Computed values

| compound | symmetry | system | theory | remark | result |
|---|---|---|---|---|---|
| zinc-blende ZnS | F-43m | V_S, charge 0, atom: Zn with 3 S at 2.26 Å, 2.7 Å from the defect | r2SCAN meta-GGA | the vacancy's electrons may be shared out unevenly | ground-state q_Bader(Zn) 0.89 e; Δq_Bader(Zn) relative to the pristine bulk -0.05 e |
| wurtzite (B4) ZnO with a bare (10-10) surface | - | surface Zn atom (bonded to 3 O, and to Cl of the adsorbate; level with the adsorbate-free surface's top heavy atom; Zn-O 1.94 to 2.08 Å, Zn-adsorbate Cl 2.29 Å) beside reacted HCl (split into Cl (on Zn) and H (on O)), coverage 0.75 per nm² | r2SCAN on r2SCAN+rVV10 geometries | other products may be lower | ground-state partial charge on Zn from Bader analysis 1.26 e; QTAIM charge of Zn in the presence of the core hole, including the hole's charge 1.83 e |
| AlOs | Pm-3m | Zn diffusion via vacancies, on Os's site, paired with a vacancy of Os | r2SCAN meta-GGA | - | net atomic charge of Zn from Bader analysis, lowest-energy state -0.35 e; Zn magnetic moment in the lowest-energy configuration 0 μ_B; ΔV_rel (ground state) 0.6 Å^3; d_min(Zn-Al) in the lowest-energy configuration 2.63 Å; d_min(Zn-Os) in the lowest-energy configuration 2.90 Å |
| molybdenum monophosphide | P-6m2 | Zn diffusion via vacancies, on P's site, paired with a vacancy of P | r2SCAN meta-GGA | - | QTAIM (Bader) net atomic charge of Zn at the saddle point -0.19 e; Zn magnetic moment at the saddle point 0 μ_B; relaxation volume at the saddle point -0.9 Å^3; minimum Zn-Mo distance at the transition state 2.53 Å; minimum Zn-P distance at the transition state 3.08 Å |